First-principles data

| formula | symmetry | case | functional | result | experimental value |
|---|---|---|---|---|---|
| MgZn2Te3 (magnesium zinc telluride) | P63mc | constrained to the CdZn2Te3 lattice | PBE+D3(BJ) | mean electron mass 0.11 m_e | - |
| alpha-magnesium metal | - | - | MACE-MPA-0 (machine-learned potential) | shear modulus (Hill average) 18.80 GPa; Young's modulus (Hill average) 48.47 GPa; elastic constant C11 62.59 GPa; elastic constant C12 28.30 GPa; elastic constant C13 22.82 GPa; elastic constant C33 72.09 GPa | shear modulus 17 GPa (hcp), Young's modulus 44.8 GPa (298 K), C11 59.4 GPa (hcp, single crystal, 300 K), C12 26.2 GPa (hexagonal, single crystal, 293 K, ultrasonic), C13 21.7 GPa (single crystal, 298 K, adiabatic, ultrasonic pulse), C33 61.6 GPa (single crystal, 298 K) |